Computed values

At the r2SCAN+rVV10 level, SnTa2O5Cl2 [I4/mmm] shows a total magnetic moment per atom of 0.00 μB per atom.
At the r2SCAN level, K₂SO₄ [Fd3̄m] shows a total magnetic moment per atom of 0.00 μB per atom.
At the r2SCAN+rVV10 level, B3O4Cl [C2] shows a total magnetic moment per atom of 0.00 μB per atom.
At the r2SCAN level, Mn₂Ni₂IrGa₅ [P4/mmm] shows a total magnetic moment per atom of 0.00 μB per atom.
According to r2SCAN+rVV10, AcRuP [P6₃/mmc] has a total magnetic moment per atom of 0.00 μB per atom.
At the r2SCAN level, Mg₂AlSi₂N₅ [P1] shows a total magnetic moment per atom of 0.00 μB per atom.
According to r2SCAN, BeMnF4 [I41/amd] has a total magnetic moment per atom of 0.00 μB per atom.
According to r2SCAN, Zr₃Ni₃Sb₄ [I4̄3d] has a total magnetic moment per atom of 0.00 μB per atom.
At the r2SCAN+rVV10 level, SeBr₄ [I4̄3m] shows a total magnetic moment per atom of 0.00 μB per atom.
At the PBEsol level, WFe₂Be [Fm3̄m] shows a total magnetic moment per atom of 0.00 μB per atom.
According to r2SCAN+U, FrFe₂F₇ [P4/mmm] has a total magnetic moment per atom of 0.00 μB per atom.
At the r2SCAN+rVV10 level, CaPdF₆ [R3̄m] shows a total magnetic moment per atom of 0.00 μB per atom.